Simulation summary

According to HISS, Bi_{Y} in C-type Y2O3 (on Y bonded to 6 O at 2.28 Å on average, magnetization 0 μB per cell at charge -2 and 1 μB per cell at charge -3, not the lowest-energy form at charge -3) (remark: one charge is never the lowest (negative U); such barriers missed their lab check, and real ones can be far lower) has an E_b,n (classical, CC diagram, q = -2 before capture) of 0.38 eV. At the DFT-r2SCAN level, Se_{O} in c-In2O3 (total magnetic moment 0 μB for q = +2 and 1 μB for q = +1) (remark: one charge is never the lowest (negative U); from an extrapolated curve; such barriers missed their lab check, and real ones can be far lower) shows an E_b,n (classical, CC diagram, q = +2 before capture) of 0.17 eV and a non-radiative electron-capture barrier by Marcus theory, starting from charge state +2 of 0.13 eV. At the HISS level, Sn on Ga's site next to a vacancy of Ga in InGaZnO4 [P2/m] (with its cations ordered, net spin 1 μB at charge +1 and 2 μB at charge 0, in a metastable form at charge +1) (remark: may be a broken-symmetry spin state; one charge is never the lowest (negative U); the spin is unsure; such barriers missed their lab check, and real ones can be far lower) shows a classical hole capture barrier at charge 0 from the configuration coordinate diagram of 0.00 eV and a Marcus activation energy for hole capture by the defect in charge state 0 of 0.00 eV. At the DFT-HSE06 level, C_{O} in ordered Hf0.5Zr0.5O2 [Pc, No. 7] (at an O site coordinated by 2 Hf and 2 Zr (mean distance 2.19 Å), magnetic moment 1 μB in charge state -1 and 0 μB in charge state -2) (remark: one charge is never the lowest (negative U); the host also self-traps holes; from an extrapolated curve; such barriers missed their lab check, and real ones can be far lower) shows a classical hole capture barrier at charge -2 from the configuration coordinate diagram of 1.00 eV. At the HISS level, the C_{O}–La_{Hf} center in baddeleyite-type HfO2 (O site with Hf coordination number 4 and average bond distance 2.20 Å, supercell moment 1 μB for charge 0, 0 μB for charge -1) (remark: such barriers missed their lab check, and real ones can be far lower) shows an E_b,n (classical, CC diagram, q = 0 before capture) of 0.56 eV and a non-radiative electron-capture barrier by Marcus theory, starting from charge state 0 of 0.46 eV. According to DFT-HSE06, Ge_{La} in hexagonal La2O3 (total magnetic moment 0 μB for q = +1 and 1 μB for q = 0) (remark: one charge is never the lowest (negative U); the host also self-traps holes; such barriers missed their lab check, and real ones can be far lower) has a classical hole capture barrier at charge 0 from the configuration coordinate diagram of 0.71 eV. According to HISS, W_{i} in sapphire (Al2O3) (net magnetization 1 μB (q = +3), 2 μB (q = +2), metastable geometry for q = +3) (remark: one charge is never the lowest (negative U); the same atoms are lower as another defect; from an extrapolated curve; such barriers missed their lab check, and real ones can be far lower) has a classical hole capture barrier at charge +2 from the configuration coordinate diagram of 1.51 eV. At the DD-r2SCAN level, Os_{Ti} in rutile TiO2 [P4_2/mnm, No. 136] (total magnetic moment 1 μB for q = -1 and 0 μB for q = -2) (remark: the spin is unsure; depends on the cell's size; such barriers missed their lab check, and real ones can be far lower) shows an E_b,n (classical, CC diagram, q = -1 before capture) of 0.00 eV and a non-radiative electron-capture barrier by Marcus theory, starting from charge state -1 of 0.00 eV. According to DFT-HSE06, Ir_{Ga} in monoclinic Ga2O3 (Ga site with O coordination number 6 and average bond distance 2.00 Å, supercell moment 2 μB for charge +2, 1 μB for charge +1) (remark: such barriers missed their lab check, and real ones can be far lower) has an E_b,n (classical, CC diagram, q = +2 before capture) of 1.77 eV and a non-radiative electron-capture barrier by Marcus theory, starting from charge state +2 of 1.85 eV. According to DD-r2SCAN, Fe_{Si} in 4H-SiC (at the h site of Si, total magnetic moment 4 μ_B for q = 0 and 5 μ_B for q = -1) (remark: from an extrapolated curve; such barriers missed their lab check, and real ones can be far lower) has a classical hole capture barrier at charge -1 from the configuration coordinate diagram of 0.56 eV. According to DFT-HSE06, the Mg_{Ga}–V_{N} center in wurtzite GaN (total magnetic moment 1 μB for q = +1 and 0 μB for q = 0) (remark: one charge is never the lowest (negative U); such barriers missed their lab check, and real ones can be far lower) has an E_b,n (classical, CC diagram, q = +1 before capture) of 0.58 eV, a non-radiative electron-capture barrier by Marcus theory, starting from charge state +1 of 0.64 eV, a classical hole capture barrier at charge 0 from the configuration coordinate diagram of 0.00 eV and a Marcus activation energy for hole capture by the defect in charge state 0 of 0.00 eV. According to DFT-r2SCAN, As_{O} in monoclinic ZrO2 (on O bonded to 3 Zr at 2.09 Å on average, magnetization 0 μB per cell at charge +3 and 1 μB per cell at charge +2, not the lowest-energy form at charge +3) (remark: it has rearranged away from the named sites; one charge is never the lowest (negative U); such barriers missed their lab check, and real ones can be far lower) has an E_b,n (classical, CC diagram, q = +3 before capture) of 0.33 eV and a non-radiative electron-capture barrier by Marcus theory, starting from charge state +3 of 0.10 eV. At the DFT-HSE06 level, Nb_{In} in cubic InP [F-43m, No. 216] (total magnetic moment 1 μB for q = +1 and 2 μB for q = 0) (remark: from an extrapolated curve; such barriers missed their lab check, and real ones can be far lower) shows a classical hole capture barrier at charge 0 from the configuration coordinate diagram of 0.41 eV. At the DFT-HSE06 level, Rh_{Ti} in tetragonal SrTiO3 (total magnetic moment 2 μB for q = +1 and 1 μB for q = 0) (remark: the carrier changes its orbital on the way; depends on the cell's size; may include a distortion of the host itself; from an extrapolated curve; such barriers missed their lab check, and real ones can be far lower) shows an E_b,n (classical, CC diagram, q = +1 before capture) of 0.68 eV and a classical hole capture barrier at charge 0 from the configuration coordinate diagram of 0.00 eV. According to HISS, V_{P} in zinc-blende GaP (total magnetic moment 1 μB for q = +2 and 0 μB for q = +1) (remark: one charge is never the lowest (negative U); such barriers missed their lab check, and real ones can be far lower) has a classical hole capture barrier at charge +1 from the configuration coordinate diagram of 0.03 eV and a Marcus activation energy for hole capture by the defect in charge state +1 of 0.02 eV. At the DFT-r2SCAN level, Ir on Al's site in wurtzite AlN [P63mc] (net spin 2 μB at charge -2 and 1 μB at charge -3, in a metastable form at charge -3) (remark: such barriers missed their lab check, and real ones can be far lower) shows an E_b,n (classical, CC diagram, q = -2 before capture) of 0.06 eV and a non-radiative electron-capture barrier by Marcus theory, starting from charge state -2 of 0.06 eV. According to HISS, Cd_{Si} in diamond cubic Si [Fd-3m, No. 227] (total magnetic moment 3 μB for q = +1 and 2 μB for q = 0) (remark: the spin is unsure; the carrier changes its orbital on the way; from an extrapolated curve; such barriers missed their lab check, and real ones can be far lower) has an E_b,n (classical, CC diagram, q = +1 before capture) of 1.14 eV and a classical hole capture barrier at charge 0 from the configuration coordinate diagram of 0.04 eV. At the DFT-HSE06 level, Se on C's site in C [Fd-3m] (net spin 1 μB at charge +1 and 0 μB at charge 0) (remark: from an extrapolated curve; such barriers missed their lab check, and real ones can be far lower) shows an E_b,n (classical, CC diagram, q = +1 before capture) of 0.75 eV. At the DD-r2SCAN level, Ti on Si's site next to a vacancy of N in β-Si3N4 [P63/m] (on the N site with 3 Si neighbours at a mean 1.73 Å, net spin 0 μB at charge +3 and 1 μB at charge +2, in a metastable form at charge +3) (remark: one charge is never the lowest (negative U); such barriers missed their lab check, and real ones can be far lower) shows a classical hole capture barrier at charge +2 from the configuration coordinate diagram of 0.08 eV and a Marcus activation energy for hole capture by the defect in charge state +2 of 0.04 eV. At the HISS level, Mg_{Cu} in cuprite (Cu2O) (net magnetization 1 μB (q = 0), 0 μB (q = -1), metastable geometry for q = 0) (remark: from an extrapolated curve; such barriers missed their lab check, and real ones can be far lower) shows an E_b,n (classical, CC diagram, q = 0 before capture) of 0.20 eV. According to HISS, N on O's site next to a vacancy of Zn in wurtzite ZnO [P63mc] (net spin 2 μB at charge +1 and 1 μB at charge 0, in a metastable form at charge +1) (remark: one charge is never the lowest (negative U); from an extrapolated curve; such barriers missed their lab check, and real ones can be far lower) has an E_b,n (classical, CC diagram, q = +1 before capture) of 0.06 eV, a non-radiative electron-capture barrier by Marcus theory, starting from charge state +1 of 0.05 eV and a Marcus activation energy for hole capture by the defect in charge state 0 of 0.11 eV. At the DFT-HSE06 level, Pd_{Mg} in B1 MgO (total magnetic moment 1 μB for q = -1 and 0 μB for q = -2) (remark: such barriers missed their lab check, and real ones can be far lower) shows an E_b,n (classical, CC diagram, q = -1 before capture) of 0.09 eV and a non-radiative electron-capture barrier by Marcus theory, starting from charge state -1 of 0.09 eV. According to DD-r2SCAN, the S_{As}–V_{Ga} center in zinc-blende GaAs [F-43m, No. 216] (total magnetic moment 1 μB for q = -1 and 0 μB for q = -2) (remark: such barriers missed their lab check, and real ones can be far lower) has an E_b,n (classical, CC diagram, q = -1 before capture) of 0.63 eV, a non-radiative electron-capture barrier by Marcus theory, starting from charge state -1 of 0.89 eV and a Marcus activation energy for hole capture by the defect in charge state -2 of 0.26 eV. According to DFT-r2SCAN, Ag_{Zn} in zinc-blende ZnS [F-43m, No. 216] (total magnetic moment 1 μB for q = 0 and 0 μB for q = -1) (remark: from an extrapolated curve; such barriers missed their lab check, and real ones can be far lower) has a classical hole capture barrier at charge -1 from the configuration coordinate diagram of 0.14 eV.